compound	case	theory	remark	log10 of the reactive uptake coefficient at 300 °C, excluding site blocking by the layer
HI* dissociation into H* and I* on PF3-covered Ru(0001) (PF3 coverage 2.9 nm⁻²)	slab area 1.02 × 10⁻¹⁴ cm² per cell	harmonic transition-state theory on RPBE//rev-vdW-DF2	any barrier to entering the layer is left out; the saddle is mainly another motion than the bond's breaking	-1.6